Calculated properties

Crystal & Symmetry & Case & Theory & Remark & Substitution energy [eV] \\
\hline
Si7C & P-43m & As at the C position, 1 in 4 & DFT-PBEsol & doubtful: it includes the strain energy of another functional's geometry & -1.53 \\
MgTaNbO6 & P-421m & Zr substituting for Nb, 1 in 4 & DFT-r2SCAN & - & 0.44 \\
Hf3ZrS7Se & P1 & vanadium at the Hf position (site 2 of 3), 1 in 6 & PBE+D3(BJ) & - & 2.94 \\
Sn2CGe & P3m1 & Bi at the Ge position, 1 in 9 & DFT-PBE & - & 1.12 \\
SbVSe4 & P-6m2 & W at the vanadium position, under +2% of biaxial strain in the (0001) plane (on the ordered crystal's own axes), 1 in 4 & PET-OMat-S (machine-learned potential) & doubtful: it includes the strain energy of another functional's geometry & 0.79 \\
TiSn2SSe5 & P3m1 & Sb at the Se position (site 5 of 5), 1 in 20 & PBE+D3(BJ) & - & 1.37 \\
Li2AgP & P63/mmc & Zn substituting for Ag, 1 in 6 & DFT-PBEsol & - & 0.25 \\
InGa5N6 & P3m1 & O at the N position (site 1 of 6), 1 in 18 & SevenNet-0 (machine-learned potential) & - & -1.61 \\
MgZnO2 & Pm & Cu at the Mg position (site 3 of 3), 1 in 6 & revTPSS & doubtful: it includes the strain energy of another functional's geometry & 5.20 \\
Pd2AuSn2 & P3m1 & In substituting for Sn (6-fold site), 1 in 12 & DFT-PBE & doubtful: it includes the strain energy of another functional's geometry & -0.10 \\
Ga5AlN6 & R3 & C at the N position (site 2 of 4), 1 in 24 & DFT-r2SCAN & - & 3.92 \\
Be2Zn4S3Se3 & P1 & P at the S position (site 1 of 3), 1 in 9 & SevenNet-l3i5+D3(BJ) (machine-learned potential) & - & 2.20 \\
Hf2S & P63/mmc & Se at the S position, 1 in 8 & DFT-PBE & - & 0.79 \\
GeSSe & P3m1 & N at the S position, 1 in 9 & PET-MAD-S 1.6+D3(BJ) (machine-learned potential) & - & 2.41 \\
CaHgGeSe3 & P-6 & Al at the Ge position, 1 in 6 & DFT-PBE & - & -1.19 \\
Be3CdO4 & Pm & In at the Cd position, 1 in 4 & DFT (LDA) & doubtful: it includes the strain energy of another functional's geometry & 0.35 \\